low-density a-InGaZnO4 model with ρ = 5.53 g·cm⁻³, O atom (bonded to 2 In, 1 Ga and 1 Zn; 3.94 Å from the defect) at an O vacancy holding one H (charge -1; as H on metal; the missing O was bonded to 2 In and 1 Ga; nearest metals Ga at 2.0 Å, In at 2.6 Å, In at 2.9 Å, Ga at 2.9 Å and Zn at 3.3 Å)
functional: LAK on r²SCAN geometries
remark: such values missed their lab check; a learned potential made the glass; metals trap two of the electrons, and in HSE06 such forms are almost never as stable as charge +1
¹⁷O NMR quadrupolar coupling parameter C_Q: 2.14 MHz